Calculated properties

sulvanite-type copper vanadium telluride in P-43m was studied in an optimally tuned hybrid (PBE-based), where its tuned share of exact exchange at short range equals 14.7 % and its spread of the Wannier function that it's tuned on equals 3.26 Å².
Within an optimally tuned hybrid (PBE-based), MgSn2O5 in Cmcm is found to have a tuned share of exact exchange at short range of 28.3 % and a spread of the Wannier function that it's tuned on of 0.91 Å².
BaCdSiSe4 in Ama2 was studied in an optimally tuned hybrid (PBE-based), where its tuned share of exact exchange at short range equals 36.5 % and its spread of the Wannier function that it's tuned on equals 2.72 Å².
Within an optimally tuned hybrid (PBE-based), CsYZnTe3 in Cmcm is found to have a tuned share of exact exchange at short range of 37.6 % and a spread of the Wannier function that it's tuned on of 3.22 Å².
Within an optimally tuned hybrid (PBE-based), TlTaBr3Cl3 in R3m is found to have a tuned share of exact exchange at short range of 40.1 % and a spread of the Wannier function that it's tuned on of 1.80 Å².
Ba3In2O6 in I4/mmm was studied in an optimally tuned hybrid (PBE-based), where its tuned share of exact exchange at short range equals 22.7 % and its spread of the Wannier function that it's tuned on equals 1.44 Å².
Within an optimally tuned hybrid (PBE-based), SrCuScTe3 in Cmcm is found to have a tuned share of exact exchange at short range of 33.2 % and a spread of the Wannier function that it's tuned on of 3.09 Å².
Within an optimally tuned hybrid (PBE-based), Rb2(N3)Br in P4/mbm is found to have a tuned share of exact exchange at short range of 40.9 % and a spread of the Wannier function that it's tuned on of 2.52 Å².
Within an optimally tuned hybrid (PBE-based), CaPbTe2 in R-3m is found to have a tuned share of exact exchange at short range of 29.8 % and a spread of the Wannier function that it's tuned on of 4.24 Å².
Within an optimally tuned hybrid (PBE-based), Bi14MoO24 in P1 is found to have a tuned share of exact exchange at short range of 19.2 % and a spread of the Wannier function that it's tuned on of 1.45 Å².
Within an optimally tuned hybrid (PBE-based), hafnium titanate in P-1 is found to have a tuned share of exact exchange at short range of 23.2 % and a spread of the Wannier function that it's tuned on of 1.08 Å².